compound  space group  case  theory  result
PbGeO2  Cm  -  GLLB-SC  conduction-band effective mass 0.55 mₑ
LiScAs2O7  C2  uniaxial strain ∥ [100]: -1.2%  PET-OMAD-S (machine-learned potential)  strain energy per atom 0.538 meV/atom; axial stress under uniaxial loading (tensile positive) -1.118 GPa